Simulation summary

Within SevenNet-l3i5 (machine-learned potential), LaCu2Ag3 in P6/mmm is found to have an enthalpy of formation of -0.13 eV atom⁻¹. antiperovskite Sc3SnC was studied in optB88-vdW, where its enthalpy of formation equals -0.86 eV atom⁻¹. Within MACE-MPA-0 (machine-learned potential), Ca3ZnO4 in I4/mmm is found to have an incompressibility of 109 GPa. In2TeSe in R3m was studied in PBEsol+D3, where its incompressibility equals 32 GPa. Ni2As in P4/nmm was studied in LDA (remark: doubtful: it includes the strain energy of another functional's geometry), where its enthalpy of formation equals -0.23 eV atom⁻¹. Rb2PI5 in I4mm was studied in PBEsol (remark: without LO-TO splitting), where its ω_max(Γ) equals 329 cm⁻¹. Ba2SbH in P4/nmm was studied in WC, where its cell volume per atom equals 31.0 Å^3/atom. Zr3ScCd4 in I4mm was studied in r2SCAN, where its lowest zone-center optical phonon frequency (negative if imaginary) equals 80.32 cm⁻¹.